Simulation summary

Calculations on La₆Zn₂Ga (Fmmm) with r2SCAN yield a ρ × λ (worst axis) of 22.9 ×10⁻¹⁶ Ω m² and a current spin polarization of 0.0 %.
Calculations on Ti2V4Al3 (C2/m) with r2SCAN yield a stiffness coefficient c44 of 90.8 GPa, a stiffness coefficient c55 of 91.8 GPa, a stiffness coefficient c66 of 59.0 GPa, a stiffness coefficient c15 of 11.3 GPa, a stiffness coefficient c25 of 27.9 GPa and a stiffness coefficient c35 of -36.2 GPa.